Calculated properties

At the hybrid DFT (HSE06) level, Cu2MgS2 (P-3m1) shows a calculated least direct gap of 2.31 eV.